According to HSE06, ordered LuW0.5Mo0.5 (space group P4mm, No. 99) (on the lattice of Sc2WMo) has a density of states within about 0.2 eV of the Fermi energy of 0.474 states/eV per atom and an average Fermi velocity of 4.980 10⁵ m/s.
At the vdW-DF3-opt2 level, Sc3N2 (space group R-3m, No. 166) shows a density of states within about 0.2 eV of the Fermi energy of 0.611 states/eV per atom.
According to r2SCAN, V5Ge (space group Cmmm, No. 65) (on the lattice of V5Sn) has a density of states within about 0.2 eV of the Fermi energy of 0.888 states/eV per atom.
At the HSE06 level, LaNi (space group R-3m, No. 166) shows a density of states within about 0.2 eV of the Fermi energy of 0.824 states/eV per atom and an average Fermi velocity of 3.467 10⁵ m/s.